[r2SCAN+rVV10] fluorinated monoclinic HfO₂(-111) surface at a F coverage of 18.3 nm⁻², ligand transfer F* + Si(CH3)3(NMe2) → NMe2* + SiF(CH3)3, which hands NMe2 to a top Hf atom (originally bonded to 5 F and 3 O), 1.31 nm² cell (remark: the starting site has a lower form; the surface is metastable, as it has a lower form): TS Bader partial charge on the reacting Hf atom = 2.79 e, TS Bader partial charge on the reacting F atom = -0.82 e, TS Bader partial charge on the reacting Si atom = 2.95 e, TS Bader partial charge on the reacting N atom = -1.28 e